Simulation summary

Compound & Space group & Case & Theory & Remark & Seebeck coefficient S at T = 300 K and doping concentration 1e+18 cm⁻³ [uV/K] & Seebeck coefficient S at T = 300 K and doping concentration 1e+19 cm⁻³ [uV/K] & Seebeck coefficient S at T = 300 K and doping concentration 1e+20 cm⁻³ [uV/K] & Seebeck coefficient S at T = 300 K and doping concentration 1e+21 cm⁻³ [uV/K] \\
\hline
LaInS3 & Pnma & holes & HSE06 + SOC & - & 628 & 430 & 236 & 72 \\
hexagonal SmCdGa & No. 189 & electrons & r2SCAN + SOC & The undoped crystal's own electrons and holes change the coefficient by 10 μV/K or more up to 10²¹ per cm³ at 300 K, up to 10²¹ at 600 K and up to 10²¹ at 900 K, and the second set's often at heavier doping and lower temperature too. Those values hang on the overlap, and on giving electrons and holes the same relaxation time. r2SCAN can close a real gap. In the DFT code and without spin-orbit coupling, HSE06 gives these bands no gap & -17 & -17 & -15 & -17 \\
2H-WS2 & P63/mmc & holes & r2SCAN + SOC & The undoped crystal's own electrons and holes change the coefficient by 10 μV/K or more up to 10¹⁸ per cm³ at 900 K, and the second set's often at heavier doping and lower temperature too. Those values hang on the gap, and on giving electrons and holes the same relaxation time. r2SCAN usually makes a gap too narrow. HSE06 gives these bands a gap of 1.60 eV & 441 & 246 & 87 & 33 \\
eitelite Na2Mg(CO3)2 & - & holes & r2SCAN + SOC & The holes are so heavy that they may hop rather than move in bands, which the calculation assumes & 822 & 623 & 425 & 225 \\